First-principles data

- Pt-Ni compound PtNi2 (Cmmm): MACE-MPA-0 (machine-learned potential) enthalpy of formation -0.07 eV atom⁻¹